Calculated properties

Formula; Symmetry; Functional; Result
full-Heusler ScCo2Ge; -; r2SCAN meta-GGA; "wavelength of the dip in R(λ) 690 nm; minimum reflectance of the dip 43 %"
Sc3Au5; No. 189; r2SCAN meta-GGA; "unscreened Drude plasma frequency ħω_p 3.69 eV; minimum Drude plasma frequency over polarization directions 3.19 eV; lowest plasmon energy 11.50 eV; opaque-surface solar absorptance α_sol 40 %; visible light transmission (VLT) through a 10 nm film 26 %; width of the energy range where the principal components of Re ε differ in sign 0.00 eV"